Computed values

Q: What does r2SCAN, against HSE06's band edges give for As on Se's site in CdZn3Se4 (P-43m)?
A: The acceptor ionization energy ΔEA from the valence band edge is 0.79 eV and the ionisation energy of the defect's deepest level with respect to the closer band edge is 0.79 eV.

Q: What does r2SCAN, against HSE06's band edges give for Ga-site Be in monoclinic Ga2O3?
A: The acceptor ionization energy ΔEA from the valence band edge is 1.57 eV and the ionisation energy of the defect's deepest level with respect to the closer band edge is 1.57 eV.